Computed values

| Compound | Space group | Functional | ΔHf [eV per atom] |
|---|---|---|---|
| ZnInAlO4 | #63 | r²SCAN | -2.25 |
| Cr7(PO4)6 | #2 | HSE06 | -2.33 |